At the r²SCAN level, Co substituting for Ge at the Lomer dislocation in cubic Ge [Fd-3m] (Burgers vector 1/2⟨110⟩, line along ⟨110⟩, glide plane (001), core structure: 5/7 ring, one defect per 16.1 Å of line) (remark: an electronic state is unsure; the crystal between the cell's cores is strongly sheared) shows a Co nearest-neighbour distance at the dislocation core (q = -1) of 2.26 Å, a Löwdin atomic charge of Co at the dislocation core (defect charge state -1) of 0.67 e, a m_Hirshfeld(Co) at the dislocation core, q = -1 of 1.61 μ_B, a distance r from the core center, most stable site, charge state -1 of 5.9 Å and an excess Voronoi volume, in the undecorated dislocation core, of the lowest-energy site for defect charge -1 of -0.3 %.
At the r²SCAN level, an excess Co atom in non-crystalline TeO2 (net charge +3, mean of per-cell minimum-energy sites) (remark: this method missed its lab check; a learned potential made the glass) shows a shortest Co–X distance (X = any atom) of 1.81 Å.